Computed values

Formula	Space group	System	Theory	Remark	Result
cubic Te1 Zr7	Fm3̄m	chlorine dopant on a tellurium site, 1 in 4	PET-MAD-S 1.6 (machine-learned potential)	-	substitution energy 0.94 eV
Al3 Fe4	-	(001) surface slab, about 10 Å thick ({100} on the underlying cubic axes), with Ga for the outermost Al	PBEsol+DMFT	-	largest lasting moment of a d shell in the paramagnet 1.568 μB; largest instantaneous moment of a d shell 2.197 μB
HfTa3WC5	I4mm	(110) surface, 8.9 Å film	HSE12s	doubtful: it includes the strain energy of another functional's geometry	surface energy 1.55 J/m2
Li2 Ni1 O2	-	(0001) surface slab, about 10 Å thick, with Cu for the outermost Li	AM05	-	density of states within about 0.2 eV of the Fermi level 0.261 states/eV per atom; spin polarisation near the Fermi level 32.80 %; largest spin moment on one atom 1.403 μB
Ca1 Ga1 In1 Pd2	-	(100) surface slab, about 9 Å thick (on the ordered crystal's own axes), with Sn for the outermost Ga	GGA-PBEsol	-	density of states within about 0.2 eV of the Fermi level 0.584 states/eV per atom
trigonal Ge1 H1 In1 Sr1	P3m1	bismuth dopant on a germanium site, 1 in 9	r²SCAN	-	lattice constant a 4.488 Å; lattice constant c 5.163 Å; mean distance from the doped site to its 3 nearest neighbours 2.916 Å; change in volume per atom 2.580 %
trigonal As1 Sb4 Te7	P3̄m1	phosphorus dopant on an arsenic site, 1 in 4	LDA	-	density of states within about 0.4 eV of the Fermi level 0.390 states/eV per atom
6H-BaFeO3	P63/mmc	Ru substituting for Fe (site 2 of 2), 1 in 6	r²SCAN	doubtful	substitution energy 0.63 eV
Y2Sc3GaN6	C2/m	(100) surface, 13.7 Å film	HISS	-	electron affinity 1.74 eV
trigonal Hg2 Te3 Zn1(112̄0) slab	P3m1	4.5 Å film	GGA-PBEsol	-	ionization energy 5.14 eV
Ba1 Mo3 Te3	-	(0001) surface slab, about 11 Å thick, with Sr for the outermost Ba	GGA-PBEsol	-	mean distance to the nearest neighbour 2.784 Å; height between the outermost atoms 9.379 Å; distance from a replaced site to the nearest atom of the rest of the film 3.353 Å
tetragonal Al1 As4 Ga2 In1	I4̄	neutral indium vacancy, 40-atom cell, from the pure elements	GGA-PBEsol	-	formation energy 3.40 eV